DFT results

the perovskite polymorph of LaScO3 (film orientation (110), biaxial strain -2%, space group Pnma (No. 62)) was studied in DFT-LDA (remark: not checked against measurements), where its strain energy relative to the unstrained cell equals 26.6 meV per formula unit and its average in-plane normal stress (positive in tension) equals -4.6 GPa.
Within DFT-LDA, rutile-structured TiO2 ((101) film, in-plane lattice fixed 25% of the way from stress-free to that of MoO2, P21/c structure) (remark: not checked against measurements) is found to have a strain energy relative to the unstrained cell of 7.8 meV per formula unit, an average in-plane normal stress (positive in tension) of 3.9 GPa, an in-plane strain imposed via the basal lattice parameter (positive = tensile) of 1.44 % and an in-plane misfit strain from the c lattice constant (tensile positive) of -1.38 %.
the 8-formula-unit SrTiO3 perovskite supercell with 4 Ca substituted for Sr (one quasi-random cell, (001) film at +1% biaxial strain, space group Pm) was studied in r2SCAN+rVV10 (remark: not checked against measurements; the perovskite cell's tilts and polarity may come from its cation order; for one orientation of the dopants), where its strain energy relative to the unstrained cell equals 8.3 meV per formula unit.
Within r2SCAN+rVV10, rutile-structured TiO2 ((100) film at +3% biaxial strain, space group Pnn2) (remark: not checked against measurements) is found to have a strain energy relative to the unstrained cell of 56.4 meV per formula unit and an average in-plane normal stress (positive in tension) of 9.1 GPa.
Within r2SCAN+rVV10, rutile TiO2 with 2 Ti replaced by Al and 1 oxygen vacancy in a supercell of 16 formula units (most stable candidate in the search, (110) layer of P1 symmetry locked in plane to the SnO2 lattice) (remark: not checked against measurements; the rutile cell can't hold a distortion that may lower it; for one orientation of the dopants) is found to have a strain energy relative to the unstrained cell of 304.6 meV per formula unit, an average in-plane normal stress (positive in tension) of 16.6 GPa, an in-plane strain imposed via the basal lattice parameter (positive = tensile) of 3.92 % and an in-plane misfit strain from the c lattice constant (tensile positive) of 8.85 %.
the 8-formula-unit SrTiO3 perovskite supercell with 4 Ca substituted for Sr (one quasi-random cell, (001) film clamped to the lattice of LaNiO3, space group Pm) was studied in GGA-PBEsol (remark: not checked against measurements; the perovskite cell's tilts and polarity may come from its cation order; for one orientation of the dopants), where its strain energy relative to the unstrained cell equals 33.7 meV per formula unit.
Within r2SCAN+rVV10, the perovskite polymorph of SrTiO3 (epitaxial (111) film fully strained on CaRuO3, P-1 phase) (remark: not checked against measurements) is found to have a strain energy relative to the unstrained cell of 59.7 meV per formula unit, an average in-plane normal stress (positive in tension) of -8.2 GPa and an applied in-plane strain ε_∥ (biaxial, tensile > 0) of -2.08 %.
Sn-substituted rutile TiO2 (1 Sn_Ti per 8-f.u. cell) ((110) epitaxy on IrO2, misfit fully accommodated elastically, film symmetry P1) was studied in GGA-PBEsol (remark: not checked against measurements), where its strain energy relative to the unstrained cell equals 111.8 meV per formula unit, its average in-plane normal stress (positive in tension) equals 4.7 GPa, its in-plane strain imposed via the basal lattice parameter (positive = tensile) equals -3.25 % and its in-plane misfit strain from the c lattice constant (tensile positive) equals 6.07 %.
rutile TiO2 with 2 La for Ti and 1 O vacancy in 8 formula units (lowest arrangement found, (001) film at 0% biaxial strain, space group P1) was studied in DFT-LDA (remark: not checked against measurements; the rutile cell is partly reconstructed), where its strain energy relative to the unstrained cell equals 0.0 meV per formula unit and its average in-plane normal stress (positive in tension) equals 0.0 GPa.
the perovskite polymorph of KTaO3 ((001) epitaxial film at a biaxial misfit strain of -1%, P4mm phase) was studied in GGA-PBEsol (remark: not checked against measurements), where its strain energy relative to the unstrained cell equals 19.8 meV per formula unit and its average in-plane normal stress (positive in tension) equals -4.9 GPa.
Hf-substituted rutile TiO2 (1 Hf_Ti per 8-f.u. cell) (C2 film in (001) orientation, strained +2% along both in-plane directions) was studied in r2SCAN+rVV10 (remark: not checked against measurements), where its strain energy relative to the unstrained cell equals 27.4 meV per formula unit and its average in-plane normal stress (positive in tension) equals 6.3 GPa.
Within GGA-PBEsol, rutile-structured TiO2 ((110) film strained 50% of the way to the lattice of IrO2, space group Cmm2) (remark: not checked against measurements) is found to have a strain energy relative to the unstrained cell of 39.3 meV per formula unit, an average in-plane normal stress (positive in tension) of 4.0 GPa, an in-plane strain imposed via the basal lattice parameter (positive = tensile) of -1.31 % and an in-plane misfit strain from the c lattice constant (tensile positive) of 3.66 %.